Simulation summary

With HSE06 with spin–orbit coupling, we obtain for the Ge–CdMgS (12.5% Cd) heterointerface, strained to GaAs (110) (remark: this method failed a lab check: barrier for electrons) a CBO (second layer − the first layer) of 0.364 eV.
With HSE06 with spin–orbit coupling, we obtain for the InGaAs (62.5% In)–InGaP (75% In) heterointerface, strained to In0.75Ga0.25P (001) a CBO (second layer − the first layer) of 0.415 eV, a VBO (first layer − the second layer) of 0.582 eV, a calculated bandgap of the first layer of 0.571 eV and a calculated bandgap of the second layer of 1.57 eV.
With HSE06 with spin–orbit coupling, we obtain for the In0.375Ga0.625As0.8125Sb0.1875–Al0.5Ga0.5As0.125Sb0.875 heterointerface, strained to InP (001) a CBO (second layer − the first layer) of 0.854 eV, a VBO (first layer − the second layer) of -0.340 eV, a calculated bandgap of the first layer of 0.505 eV and a calculated bandgap of the second layer of 1.02 eV.
With HSE06 with spin–orbit coupling, we obtain for the ZnSTe (50% Te)–InAlP (25% In) heterointerface, strained to GaAs0.71P0.29 (110) (remark: this method failed a lab check: barrier for electrons) a CBO (second layer − the first layer) of -0.390 eV.
With HSE06 with spin–orbit coupling, we obtain for the InGaAs (37.5% In)–AlAsSb (31.25% Sb) heterointerface, strained to In0.375Ga0.625As (001) a CBO (second layer − the first layer) of 0.714 eV, a VBO (first layer − the second layer) of 0.141 eV, a calculated bandgap of the first layer of 0.743 eV and a calculated bandgap of the second layer of 1.60 eV.
With HSE06 with spin–orbit coupling, we obtain for the InAsSb (6.25% Sb)–In0.3125Al0.6875As0.75Sb0.25 heterointerface, strained to GaSb (001) a CBO (second layer − the first layer) of 0.892 eV, a VBO (first layer − the second layer) of 0.00333 eV, a calculated bandgap of the first layer of 0.208 eV and a calculated bandgap of the second layer of 1.10 eV.
Calculations on the K0.5Ag0.5NbO3–KNbO3 heterointerface, strained to K0.5Ag0.5NbO3 (001) with a dielectric-dependent hybrid with spin–orbit coupling (remark: this method failed a lab check: barrier for electrons) yield a CBO (second layer − the first layer) of -0.0752 eV.
Calculations on the In0.1875Ga0.8125As0.5625P0.4375–In0.125Al0.875As0.25P0.75 heterointerface, strained to GaAs (001) with HSE06 with spin–orbit coupling yield a CBO (second layer − the first layer) of -0.155 eV, a VBO (first layer − the second layer) of 0.573 eV, a calculated bandgap of the first layer of 1.52 eV and a calculated bandgap of the second layer of 1.94 eV.
Calculations on the GaAsSb (62.5% Sb)–InAlAs (25% In) heterointerface, strained to In0.35Ga0.65As (001) with HSE06 with spin–orbit coupling yield a CBO (second layer − the first layer) of 0.175 eV, a VBO (first layer − the second layer) of 1.01 eV, a calculated bandgap of the first layer of 0.693 eV and a calculated bandgap of the second layer of 1.88 eV.
With HSE06 with spin–orbit coupling, we obtain for the CdTe–CdMgTe (56.25% Cd) heterointerface, strained to CdTe (001) a CBO (second layer − the first layer) of 0.397 eV, a VBO (first layer − the second layer) of 0.277 eV, a calculated bandgap of the first layer of 1.27 eV and a calculated bandgap of the second layer of 1.94 eV.
Calculations on the InGaAs (75% In)–GaSb heterointerface, strained to AlAs0.25Sb0.75 (001) with HSE06 with spin–orbit coupling yield a CBO (second layer − the first layer) of 0.935 eV, a VBO (first layer − the second layer) of -0.605 eV, a calculated bandgap of the first layer of 0.319 eV and a calculated bandgap of the second layer of 0.650 eV.
With HSE06 with spin–orbit coupling, we obtain for the InGaAs (87.5% In)–In0.25Al0.75As0.8125Sb0.1875 heterointerface, strained to In0.625Al0.375As (001) a CBO (second layer − the first layer) of 0.998 eV, a VBO (first layer − the second layer) of 0.213 eV, a calculated bandgap of the first layer of 0.362 eV and a calculated bandgap of the second layer of 1.57 eV.